Calculated properties

BCl3_ads on copper (111); rev-vdW-DF2; zero-point energy change on adsorption (ΔZPE): -0.02 eV; adsorbate net charge from Bader charge analysis: -0.53 e; adsorption-induced work function shift Δφ for a surface area of 0.9 nm² per adsorbate: 0.03 eV; highest unscaled harmonic adsorbate frequency ω_max: 628 cm^-1
amorphous phase of In-Ga-Zn-O with 2:1:2 cation stoichiometry, O atom (bonded to 1 In and 3 Zn; 3.14 Å from the defect) at interstitial H (charge -1; as H on metal; nearest metals Zn at 1.7 Å, In at 1.8 Å, In at 2.4 Å, In at 3.1 Å and Zn at 3.6 Å); LAK on r2SCAN geometries (remark: such values missed their lab check; a learned potential made the glass; usually not the lowest form at this charge; the sign means little, as η is near 1); ¹⁷O quadrupole coupling constant (C_Q): 2.44 MHz
wurtzite AlN (P63mc), interstitial O, charge -1, spin 1/2, about Cs symmetry, nucleus: Al with 4 N at 1.91 to 1.96 Å and 1 O at 1.95 Å, 1.91 Å from the atom with the most spin, mean of 2 alike; r2SCAN on HSE06 geometries (remark: this charge is never the stable one; the isotropic part lacks core polarization); ²⁷Al Fermi contact coupling A_iso: -9.66 MHz; axial hyperfine coupling constant b of ²⁷Al with A∥ = a + 2b: 2.16 MHz
Co at the (11-24)[1-100] symmetric tilt grain boundary in hcp Ru, substituting for Ru, 1.55 solute atoms per nm²; r²SCAN (remark: the functionals differ on the solute's moment); Co dopant magnetic moment: 1.62 Bohr magnetons
a Se vacancy with added H near the interface of amorphous HfO2 on monolayer WSe2, 1.6 Å into the monolayer WSe2 from interface 1; HSE06+D3(BJ) (remark: one site in one model; shallow levels aren't counted; the passivant doesn't stay bonded at the defect; its depth differs with its charge); energetically favoured charge state with the Fermi level at the valence-band maximum of single-layer WSe2: 1 e; most stable charge state for EF at the CBM of single-layer WSe2: -2 e
CaPdCd (Pnma, orthorhombic), r2SCAN-relaxed structure, b < a < c; PBEsol + Boltzmann transport with a constant mean free path (remark: the same calculation in r2SCAN missed its lab check); Hall carrier density at 295 K from the absolute value of the average Hall coefficient: 4.12 ×10²² cm⁻³; ratio of Hall mobility to mean free path (in nm) at 295 K: 0.970 cm2/V·s
amorphous Si2N2O substrate exposing 1.7 NH2, 3.4 OH and 3.4 NH sites per square nanometer, reaction C3H9OSi* + H* → C3H10OSi at a full inhibitor layer of (dimethylamino)trimethylsilane (bound by SiMe3(NMe2) + H* → SiC3H9* + C2H7N; 2.5 per nm²), slab cell with a surface area of 1.18 nm²; transition-state theory on HSE06-D3(BJ)//r2SCAN+rVV10 (remark: r2SCAN+rVV10 missed its lab check on layers' densities and losses; an upper limit; from a constrained structure, not a true saddle; its edge-sharing tetrahedra may be unusually reactive; one patch of a glass that a learned potential made; the slab has a lower form; with estimated vibrations); forward Arrhenius activation energy at 250 °C: 3.79 eV; log10 of the forward rate constant in s⁻¹ at 250 °C: -23.1
MoP (P-6m2, hexagonal), suspended (10-10)-oriented film, 1.12 nm in thickness,, 8 atomic planes, asymmetric terminations, P-terminated upper surface with an ordered array of 9.7 H adatoms per nm², 300 K, current parallel to [0001]; PBEsol + non-self-consistent spin-orbit coupling on rescaled r2SCAN geometries (remark: not checked against measurements); G_ball/W: 7.18 G₀/nm; ballistic conductance per unit area: 0.500 ×10¹⁵ S/m²; ratio of ballistic conductance per cross-sectional area to that of the bulk: 0.660; bulk-normalized conductivity (CRTA, same τ as bulk): 0.389; fraction of the adsorbate-free film's ballistic conductance along the same lattice direction: 0.838
organosilicate glass (SiCOH) with CH2 as a quarter of its bridges (modelled as Si32C16O48H32), one NO molecule, at one cell's lowest site, centred 2.94 Å from the nearest atom of the undisturbed glass, closest contact N to H 2.64 Å, at rest; r2SCAN+rVV10 (remark: the glass is a bond-switching model; the search can miss sites where the gas takes an electron or reacts); harmonic vibrational frequency of the guest's highest mode with the glass atoms frozen: 1970 cm^-1; 2nd highest harmonic frequency of the guest (host atoms fixed): 130 cm^-1; 3rd highest harmonic vibrational wavenumber of the guest in the rigid glass: 70 cm^-1; ω_harm of the guest (4th highest mode, fixed host): 60 cm^-1; ω_harm of the guest (5th highest mode, fixed host): 50 cm^-1; ω_harm of the guest (6th highest mode, fixed host): 40 cm^-1
H2O adsorbed on an amorphous Al2O3 surface carrying 7.2 F per nm², 0.90 intact molecules per nm²; r2SCAN+rVV10 (remark: one small patch, and a learned potential made the glass; the surface is metastable, as it has a lower form; a bond of the surface opens); Q_Bader(adsorbate), net: 0.02 e; adsorption-induced vacuum level shift: -0.48 eV
amorphous SiO2 with 4.1 OH/nm², reaction O-H* + RuCp2 → O-Ru(C5H5)* + CpH (RuCp2 = bis(cyclopentadienyl)ruthenium), slab cell with a surface area of 1.45 nm²; HSE06-D3(BJ)//r2SCAN+rVV10 (remark: not checked against measurements; includes a surface proton's move; one patch of a glass that a learned potential made; the reference surface relaxed to a lower form; the slab has a lower form); reaction energy from the separated reactants to the adsorbed products: 0.69 eV; overall reaction energy, separated reactants to separated products: 1.61 eV; desorption energy E_des of the gas-phase product: 0.91 eV
a free-standing (010) film of 6 cation layers cut from polar orthorhombic (Pca21) HfO2, polar axis c, with 1 H2O taken up on each face per 26 Å² cell; HSE06 on r2SCAN+rVV10 geometries (remark: this method missed its lab check; sensitive to the arrangement of H; the k-mesh can miss a band edge); bulk-referenced ionization potential (average of the two surfaces): 7.76 eV
gas-phase reaction Mo(acac)3 → Mo(CH3C(O)CHC(CH2)O)(acac)2 + H, acac: acetylacetonate; a collision-limit estimate on PBE0-D3(BJ) with Lindemann falloff (remark: not checked against measurements); lg(k_upper / s⁻¹) at 300 °C, 100 Pa of N2: -14.7
otherwise clean Si0.5Ge0.5(001)-2×1, strained to the lattice of Si (−2.0%), reaction H* + H* → H2(g) (recombinative desorption) at the two atoms of one dimer (Si-H and Si-H), 2.36 nm² cell; transition-state theory on r2SCAN+rVV10 (remark: this method missed its lab check on barriers; one random arrangement of the alloy); base-10 logarithm of the barrier-crossing rate constant in s⁻¹ at 400 °C: -4.4; base-10 logarithm of the barrier-crossing rate constant in s⁻¹ at 600 °C: -0.3; base-10 logarithm of the barrier-crossing rate constant in s⁻¹ at 800 °C: 2.3; base-10 logarithm of the barrier-crossing rate constant in s⁻¹ at 1000 °C: 4.1
gas-phase reaction Al(N(CH3)2)2(iPr-amd) → Al(CH3CH(CH3)NC(CH2)NCH(CH3)CH3)(N(CH3)2) + HN(CH3)2, iPr-amd: N,N'-diisopropylacetamidinate; transition-state theory on CCSD(T)//PBE0-D3(BJ) with Lindemann falloff (remark: the same calculation in ωB97M-V missed its lab check on main-group rates; the saddle lies below the separated products); log10 of the rate constant in s⁻¹ at 300 °C in 100 Pa of N2: -4.3
wurtzite-type AlN with lutetium substituted on 8.33% of the cation sites, (0001) film, equibiaxial strain -1%, one SQS realization, cell contents Al44Lu4N48; PBEsol (remark: not checked against measurements); c-axis longitudinal acoustic velocity with piezoelectric stiffening: 9.27 km/s
the gas-phase reaction BCl3(CO) → BCl3 + CO; PBE0-D3(BJ) (remark: this method missed its lab check); ΔH_diss(298 K) of the bond: 2.6 kJ/mol; ΔS_rxn at 298 K and 1 bar: 142 J/(mol K)
low-density amorphous InGaZnO4 (4.75 g/cm³), O atom (bonded to 1 In and 2 Zn at 1.92 to 2.05 Å), quenched structure 6, no defects; r2SCAN with semicore states (remark: such values missed their lab check; a learned potential made the glass); ¹⁷O quadrupole coupling constant (C_Q): 5.44 MHz
SiCl3CH3* dissociation to SiCl2CH3* + Cl* on Si-terminated RhSi(011), a MnP-type structure indexed with b < a < c; RPBE//rev-vdW-DF2 (remark: the reactant is unbound in this method, so this means little); activation energy from the adsorbed reactant: 1.22 eV
reaction Rh(acac)(cod)* → Rh(cod)* + acac* on Rh(111) precovered with 0.6 acac per nm², 1.57 nm² cell, acac: acetylacetonate, cod: 1,5-cyclooctadiene; harmonic transition-state theory on RPBE//rev-vdW-DF2 (remark: DFT didn't follow the whole path; may be too fast, as any rise to the separated fragments isn't counted; the reactant is unbound in this method, so this means little); log10 of the forward rate coefficient in s⁻¹ at 200 °C: 11.7; log10 of the forward rate coefficient in s⁻¹ at 300 °C: 12.0; log10 of the forward rate coefficient in s⁻¹ at 400 °C: 12.3
bare cubic TaN(100), distorted, surface N atom (bonded to 4 Ta, and to Al of the adsorbate; 0.3 Å above the adsorbate-free surface's top heavy atom) beside intact adsorbed AlCl3, coverage 0.65 per nm²; r2SCAN ΔSCF on r2SCAN+rVV10 geometries (remark: its lab check passed, but had no case like this; the thin slab distorts; the surface is metastable, as it has a lower form; the slab is probably too thin, so it may be 0.4 eV off); N 1s BE (vs. EF, one-point calibration to experiment): 397.71 eV; N 1s binding energy shift relative to the substrate peak: -0.71 eV; N 1s core-level shift excluding final-state screening, relative to the same line of the substrate: -0.92 eV; final-state component of the N 1s CLS (referenced to the substrate line): 0.21 eV
gas-phase DEA pathway from RuH(PF3)3 to the fragment anion PF3⁻ and its neutral counterpart RuH(PF3)2; B2GP-PLYP-D3(BJ)//ωB97X-D3(BJ) (remark: not checked against measurements); thermochemical onset at 0 K: 2.16 eV
initially bare TiN(100), then modified (N replaced by 3 Cl: 1.4 per nm²), recoil ejection of Cl from the surface, Cl bonded to 4 Ti atoms of the slab and 0.95 Å lower than the highest atom, initial velocity along the outward normal, 0.71 nm² supercell, T = 0 K; r2SCAN molecular dynamics (remark: not checked against measurements; the fragment may still share charge with the slab where its flight was stopped; from the kinematics of one elastic head-on hit from behind, so not a sputtering threshold); minimum He ion energy needed to transfer the threshold recoil energy: 12.9 eV; minimum Ne ion energy needed to transfer the threshold recoil energy: 5.10 eV; minimum Ar ion energy needed to transfer the threshold recoil energy: 4.73 eV; minimum Kr ion energy needed to transfer the threshold recoil energy: 5.64 eV; minimum Xe ion energy needed to transfer the threshold recoil energy: 7.04 eV; threshold incident electron energy Eth for knock-on ejection: 71.2 keV
zinc blende ZnSe (F-43m, cubic), Sb_{Zn} defect, Δμi = 0 for all elements, relative to the elemental phases; r2SCAN with HSE06 band edges (remark: not checked against measurements); formation energy (EF = Eg/2): 2.84 eV; favoured charge state with the Fermi energy at the middle of the band gap: 1 e
H interstitial in 10:1:1 (In:Ga:Zn) amorphous In-Ga-Zn oxide, EF − E_CBM = 0, Δμ = 0 with respect to ½H2; HSE06 (remark: a learned potential made the glass; not checked against measurements); std. dev. over samples of E_f at the most stable site, charge +1: 0.11 eV; standard deviation across samples of the formation energy at the most stable site in charge state -1 (hydride only for charge -1): 0.18 eV
isolated neutral K–Ge atom pair, spin treatment: unrestricted, state: lowest found; scalar-relativistic r2SCAN; ⟨S²⟩(R = 0.2 Å): 3.76; ⟨S²⟩(R = 0.25 Å): 3.75; ⟨S²⟩(R = 0.3 Å): 3.75; ⟨S²⟩(R = 0.35 Å): 0.75; ⟨S²⟩(R = 0.4 Å): 0.75; ⟨S²⟩(R = 0.45 Å): 3.76
Al(CH3O)I2 adsorbed on Al-terminated Al3Ta(110); RPBE//rev-vdW-DF2 (remark: the same calculation in rev-vdW-DF2 missed its lab check); Ead (negative = bound): -1.94 eV; formation energy referenced to solid Al and gas-phase CH4, H2O, HI and H2: -3.09 eV
NH2NH/Ir(111) (methylcyclopentadienyl precoverage 1.9 nm⁻²), lateral cell area: 1.61 nm²; optB88-vdW//rev-vdW-DF2 (remark: the same calculation in rev-vdW-DF2 missed its lab check on clean surfaces; the clean surface's cell may differ in width); E_ads − E_ads(clean surface), positive if weaker: 0.49 eV
clean (110) surface of tungsten, reaction SiH2(NEt2)2 → SiH(NEt2)2* + H* (SiH2(NEt2)2 = bis(diethylamino)silane), 1.13 nm² supercell, gas pressure 10 Pa; transition-state theory on r2SCAN+rVV10 (remark: this method missed its lab check on sticking probabilities; assumes that the H is carried off; crowded by its periodic images); log10 of the net rate per site in s⁻¹ at 150 °C, ignoring competing reactions: 4.3; log10 of the net rate per site in s⁻¹ at 250 °C, ignoring competing reactions: 4.2; log10 of the net rate per site in s⁻¹ at 350 °C, ignoring competing reactions: 4.2; log10 of the net rate per site in s⁻¹ at 450 °C, ignoring competing reactions: 4.2
gaseous CF3CH=CHF, name: (E)-1,3,3,3-tetrafluoropropene; PBE0-D3(BJ)//ωB97X-D3(BJ) (remark: not checked against measurements; the ion is at best metastable); VDE of the anion: 1.07 eV
orthorhombic Hf0.5Zr0.5O2 between W(001) electrodes with 6.0 more O per nm², Zr atom (bonded to 7 O at 1.99 to 2.52 Å; 3.1 Å into the orthorhombic Hf0.5Zr0.5O2 from the electrode's outer plane that the polarization points towards) in a stack; r²SCAN (remark: one small model of the interface; the stack has a lower, rebuilt form); Zr Bader charge (ground state): 2.63 e; occupancy gain of the atom carrying the core hole (states within about ±1 eV of EF): 0.67
gas-phase dissociation PPhCl2 → PPhCl + Cl; r2SCAN-D4//ωB97X-D3(BJ) (remark: not checked against measurements); BDE(0 K): 3.19 eV